low-density amorphous InGaZnO₄ (5.53 g/cm³), Zn atom (bonded to 4 O; 3.42 Å from the defect) at interstitial H (charge +1; as a hydroxyl; nearest metals Zn at 2.6 Å, In at 2.7 Å, In at 2.8 Å, Ga at 3.2 Å and Ga at 3.2 Å) | r²SCAN (remark: not checked against measurements; a learned potential made the glass; includes a lasting rearrangement of the glass; without the cell's charged background, about 0.2 eV higher per unit of positive charge; with the core hole its sign may differ) | initial-state ΔBE(Zn 1s) vs. the Zn mean in the defect-free film: 0.68 eV | Zn 1s binding energy shift in the initial-state approximation, relative to the same atom without the defect: 0.45 eV